Task: estimate the DFT (PBEsol) result for LiVF3 (R-3) ((0001) biaxial strain, ε = +0.5%).
Answer: ε_zz (z normal to the (0001) plane) -0.392 %

Q: What does r2SCAN meta-GGA give for Sn3PbGe4Si4 (Cm) (+1% strain applied along the [010] axis)?
A: The cell parameter a is 13.81 Å, the unit-cell parameter b is 4.221 Å, the length of lattice vector c is 11.85 Å, the volumetric mass density is 5.137 g cm⁻³, the average nearest-neighbour interatomic distance is 2.476 Å and the min. Ge–1NN distance is 2.386 Å.

Q: What does MACE-MPA-0 (machine-learned potential) give for HfNbSi2O8 (I-4m2)?
A: The elastic tensor component C44 is 93.82 GPa, the polycrystalline Poisson's ratio ν (Hill average) is 0.309, the longitudinal sound velocity v_l (polycrystalline) is 7.491 km/s, the S-wave velocity of the polycrystalline material is 3.936 km/s and the Debye temperature from elastic wave velocities is 589.5 K.

Task: estimate the DFT (PBEsol) result for ordered Hf0.5Ti0.5Si (P21/m).
Answer: cell parameter a 5.099 Å, unit-cell parameter b 3.684 Å, length of lattice vector c 6.675 Å, volumetric mass density 7.485 g cm⁻³, average nearest-neighbour interatomic distance 2.516 Å and β (conventional cell) 91.04 °